Compound, Symmetry, System, Method, Grain-interior phonon thermal conductivity parallel to a at 100 nm grain size [W m-1 K-1], "Single-grain lattice thermal conductivity κl (b axis, 100 nm grain) [W m-1 K-1]", Lattice thermal conductivity along the c axis within a single 100 nm grain [W m-1 K-1]
Mg8Mn3O11, R-3m, at 300 K, r2SCAN+U, 12, 12, 4.4
La2Zr2O5Se2, I4/mmm, at 600 K, r2SCAN, 3.5, 3.5, 1.1
RbInTe2, I4/mcm, at 300 K, r2SCAN+rVV10, 0.76, 0.76, 1.8
Cu2TiSe3, C2/m, at 300 K, r2SCAN, 1.2, 2.0, 1.1
BaNiCr2O8, R-3, at 300 K, r2SCAN+U, 2.5, 2.5, 1.5
BaWO4, P2_1/c, at 600 K, r2SCAN, 0.91, 1.0, 0.73
β-GaSe, P63/mmc, at 300 K, r2SCAN+rVV10, 12, 12, 0.78
Zn3InGaO6, R3m, at 300 K, r2SCAN, 14, 14, 4.7
PtSnSe, Pca2_1, at 300 K, r2SCAN, 4.9, 4.1, 5.5
ThTe3, P2_1/m, at 600 K, r2SCAN+rVV10, 0.84, 1.0, 0.20
MgBeO2, Pna2_1, at 600 K, r2SCAN, 7.6, 8.0, 8.7
defect chalcopyrite MnGa2Se4, -, at 600 K, r2SCAN, 1.7, 1.7, 2.5
Ta2Co2GaSb, I-42d, at 600 K, r2SCAN, 5.4, 5.4, 4.5
CsMgSb, P4/nmm, at 300 K, r2SCAN+rVV10, 2.1, 2.1, 0.69
Sr2CaBi2, P-3m1, at 300 K, r2SCAN+rVV10, 0.98, 0.98, 1.1
Sr2TeI2, P-3m1, at 300 K, r2SCAN+rVV10, 1.9, 1.9, 0.47